PET-OMat-S (machine-learned potential) predicts that TaVP2 [P4/mmm] (remark: not the ground state) has a formation energy of -0.44 eV/atom. GGA-PBE gives 2H-LiNbS₂ [#194] (at a pressure of 4 GPa) an ε(0) of 14.7. GGA-PBEsol predicts that zinc-blende SnC (remark: doubtful) has an ε(0) of 14.2. PBEsol+D3(BJ) gives alpha-PbO [P4/nmm] (remark: without LO-TO splitting) an ω_max(Γ) of 418 cm⁻¹. PET-OMat-S (machine-learned potential) predicts that stannite Cu₂ZnGeTe₄ (remark: without LO-TO splitting) has an ω_max(Γ) of 213 cm⁻¹. DFT-LDA gives diamond cubic Si [Fd-3m] (at 1.5 GPa) a unit cell dimension a of 5.380 Å, a crystal density of 2.397 g/cm3, a mean nearest-neighbor separation of 2.329 Å and a mean bond length between the Si site and its 4 nearest neighbours of 2.329 Å. As measured, Si (Fd-3m) at ambient pressure has a density of 2329 kg/m³, or 2.329 g/cm³ (293 K). As measured, Si (face-centred cubic, Fd-3m) at ambient pressure has a = 5.43 Å. PBE+D3(BJ) predicts that tetragonal HgPbSe₂ [#123] (same cell size and shape as HgPbS₂) has an electronic density of states near the Fermi level (within about 0.2 eV) of 0.219 states/eV per atom and an average v_F of 8.138 10⁵ m/s. HSEsol gives rhombohedral Pb₃CdS₄ [#166] a calculated minimum direct band gap of 1.001 eV. GGA-PBE gives cubic perovskite SrMoO₃ an electronic density of states near the Fermi level (within about 0.2 eV) of 0.376 states/eV per atom, a Voigt–Reuss–Hill shear modulus of 78.32 GPa, a Young's modulus (Voigt–Reuss–Hill average) of 205.6 GPa, a second-order elastic constant C11 of 319.9 GPa, a second-order elastic constant C12 of 113.7 GPa and a second-order elastic constant C44 of 65.09 GPa. When SrMoO3 (Pm-3m) is measured, the shear modulus is 70 GPa (cubic perovskite). r²SCAN predicts that trigonal Ga₆PAs₅ [#156] (-1.2% (101̄0) biaxial strain) has a cell length c of 19.40 Å, a crystal density of 5.201 g/cm3, a mean nearest-neighbor separation of 2.411 Å, a shortest As–neighbor distance in the first coordination shell of 2.425 Å, a maximum first-shell As–neighbour separation r_max of 2.443 Å and a lattice strain perpendicular to the (101̄0) planes of 0.647 %. rev-vdW-DF2 gives hexagonal MoVTe₄ [#187] a formation energy of -0.28 eV/atom. CHGNet 0.3.0 (machine-learned potential) gives monoclinic ordered Hf₀.₅Zr₀.₅N [#12] (uniaxial strain ε = -3.6% along [010]) a mean atomic volume of 11.9 Å^3/atom. PET-MAD-S 1.6 (machine-learned potential) gives orthorhombic ordered AlP₀.₈Sb₀.₂ [#44] a Voigt–Reuss–Hill shear modulus of 41.87 GPa, a Young's modulus (Voigt–Reuss–Hill average) of 105.1 GPa, a polycrystalline Poisson's ratio ν (Hill average) of 0.255, a H_V (empirical estimate) of 6.322 GPa, a longitudinal wave speed c_L in a polycrystal of 6.672 km/s and a polycrystalline transverse sound velocity of 3.825 km/s. GGA-PBEsol gives rutile SnO2 [P42/mnm] (-1% uniaxial strain along [100]) a conduction-band effective mass of 0.18 m_e. Experiment gives unstrained SnO2 (P42/mnm) an electron mass of 0.3 m_e (density-of-states). DFT-LDA predicts that calcite-type GaBO₃ (remark: doubtful) has a hole eff. mass (directional harmonic avg.) of 1.387 m_e. GGA-PBE predicts that orthorhombic WZr₂TaSi₄ [#47] has a mean atomic volume of 16.6 Å^3/atom.